First-principles data

Cs2MnAs2 in Cmcm / GGA-PBE / heat of formation -0.32 eV/atom
Al4Nb3C6 in R-3m / LDA (remark: doubtful: it includes the strain energy of another functional's geometry) / heat of formation -0.29 eV/atom
Co3NiSn2 in Amm2 / GGA-PBE (remark: doubtful: it includes the strain energy of another functional's geometry) / heat of formation 0.12 eV/atom
Mg3GaN in Pm-3m / GGA-PBEsol / heat of formation -0.43 eV/atom